Computed values

DFT-PBE predicts that δ-MoN (No. 186) (+1% uniaxial strain parallel to [0001]) has an electronic density of states near the Fermi level (within about 0.4 eV) of 0.421 states/eV per atom and an applied uniaxial stress (σ > 0 for tension) of 5.936 GPa.